Crystal; Space group; System; Method; Remark; Result
single Nb atom on free-standing monolayer 1H-WSe2 with a V_WSe3 vacancy complex (one W and three neighbouring Se, cut from the upper face); -; adsorption site on approach from below; r2SCAN+rVV10; -; "net Bader charge of Nb 1.20 e; Hirshfeld spin population of Nb, N↑ − N↓ 0.04 μ_B; spin moment of the whole cell (N↑ − N↓) 1 μ_B; shortest Nb-Se distance 2.52 Å; shortest Nb-W distance 3.08 Å"
AlH(CH3)I* on Al/Cu-terminated θ-CuAl2(101); -; -; detailed balance with unit sticking on rev-vdW-DF2; this method missed its lab check on binding energies; "log₁₀ of the desorption rate coefficient in s⁻¹ at 200 °C 0.7; log₁₀ of the desorption rate coefficient in s⁻¹ at 300 °C 3.6; log₁₀ of the desorption rate coefficient in s⁻¹ at 400 °C 5.6"
gaseous TiCl3(O2CH); -; name: trichloro(formato)titanium; binary-encounter-Bethe (BEB) theory on G0W0 levels//ωB97X-D3(BJ); not checked against measurements; "maximum total electron ionization cross section σ_max 18.0 Å²; E(σ_max) for electron-impact ionization 78 eV"
CuAu-I Ga0.5Al0.5As; -; Nb substitutional on Al, atomically ordered alloy; G0W0 from r2SCAN + r2SCAN relaxation energies; "less sure for a partly filled d or f shell; a charge may not be stable; not converged with the cell's size; not checked against measurements"; (+/2+) thermodynamic transition level above the valence band edge 0.27 eV
adsorbate-free GaN(10-10); -; ordered monolayer of the sulfonic acid C12H26O3S (R-SO3H → RSO3* + H*, R = dodecyl, H* on a surface anion), Γ = 2.43 molecules nm⁻², 2/cell; optB88-vdW on rev-vdW-DF2 geometries; "this kind of calculation missed its lab check; such changes were mostly too negative"; surface-dipole contribution to the work function change on coating (vacuum-level step, no band bending) -0.47 eV
a single Fe adatom on bare wurtzite ZnO(10-10); -; unreacted with the surface; rev-vdW-DF2; the same calculation in r2SCAN+rVV10 missed its lab check; adatom binding energy Eb, free-atom reference (positive = bound) 2.42 eV
surface reaction SiH3SiH2_ads → SiH3_ads + SiH2_ads on Mo5Si3(110), Si termination; -; -; r2SCAN+rVV10//rev-vdW-DF2; the same calculation in rev-vdW-DF2 missed its lab check; activation energy (Ea) relative to the adsorbed reactant state 0.38 eV
gaseous Pt(CH3S)(CH3)3; -; -; ωB97X-D3(BJ); -; dipole moment μ 2.53 D
anatase TiO2; I41/amd; Cu on Ti's site, net spin 4 μB at charge +1 and 3 μB at charge 0; HISS; "the same atoms are lower as another defect; a real capture probably passes through an excited state; from an extrapolated curve; such barriers missed their lab check, and real ones can be far lower"; classical electron capture barrier at charge +1 from the configuration coordinate diagram 1.19 eV
Ca-doped polar orthorhombic Hf0.25Zr0.75O2 (Pca2₁) with Ca on 3.12% of cation sites and charge-compensating vacancies on 1.56% of O sites; -; stress-free, single Zr24Hf7CaO63 special quasirandom structure, lowest-barrier path found without constraints for polarization reversal in 32 formula units; LDA; not checked against measurements; polarisation switching barrier 25.0 meV per formula unit
fluorinated bixbyite In2O3(111) with 3.4 F/nm²; -; ligand transfer F* + HI → I* + HF, which hands I to a top In atom (originally bonded to 3 O and 3 F), 1.78 nm² supercell; transition-state theory on rev-vdW-DF2//r2SCAN+rVV10; "r2SCAN+rVV10 missed its lab check on barriers; the reagent may bind far more strongly at the surface's O"; "log10 k (k in s⁻¹) at 150 °C, starting from the adsorbed state 5.8; log10 k (k in s⁻¹) at 250 °C, starting from the adsorbed state 7.0; log10 k (k in s⁻¹) at 350 °C, starting from the adsorbed state 7.8"
(0001) surface of β-Si3N4 with 6.0 F/nm² and 6.0 NH/nm²; -; "surface Si atom (bonded to F and 2 N, and to O of the adsorbate; 1.1 Å below the adsorbate-free surface's top heavy atom) beside adsorbed atomic O, surface concentration Γ = 0.67 nm⁻²"; PBEsol ΔSCF on r2SCAN+rVV10 geometries; "its lab check passed, but had no case like this; a bond of the surface opens"; "EB(Si 2p3/2) (adsorbate-free surface E_vac = 0, calibrated to one experimental line) 107.50 eV; Si 2p3/2 BE shift from the substrate signal 0.87 eV"
adsorbate-free Rh(111); -; "Cl atom (in Cl2MoO; bonded to Mo, and to Rh of the surface) of reacted MoOCl4 (split into Cl2MoO (on Rh) and 2 × Cl (on Rh)), surface concentration Γ = 1.01 nm⁻²"; RPBE ΔSCF on r2SCAN+rVV10 geometries; "not checked against measurements; other products may be lower"; BE(Cl 2p3/2) + Φ(adsorbate-free surface) − BE(Cl 2p3/2, Cl bonded to Mo in MoOCl4 gas) -1.96 eV
BN; F-43m, no. 216; C–C defect pair (C_B–C_N), charge +1, spin 1/2, about Cs symmetry, nucleus: N with 4 B at 1.55 to 1.59 Å, 2.52 Å from the atom with the most spin, mean of 2 alike; HSE06; -; "nitrogen-14 hyperfine interaction tensor eigenvalue closest to zero 1.78 MHz; nitrogen-14 hyperfine interaction tensor eigenvalue with the middle absolute value 1.82 MHz; A(¹⁴N) principal value (largest in magnitude) 12.6 MHz; core spin-polarisation contribution to the ¹⁴N Fermi contact term -3.50 MHz"
O vacancy near the amorphous La2O3/amorphous SiO2 interface; -; interface 2, depth 5.8 Å into a-SiO2, 2 silicon neighbors; HSE06; "one site in one model; includes a wider rearrangement of the stack; not converged with the cell's size; an unsure charge correction; this method missed its lab check; includes rebonding"; ΔQ between the relaxed geometries of charge states +2 and 0 35.3 amu^½ Å
NbN; P-6m2, no. 187; Mn substitutional on Nb; PBEsol on r2SCAN geometries; not checked against measurements; solution energy of Mn relative to bulk Mn and bulk Nb 2.42 eV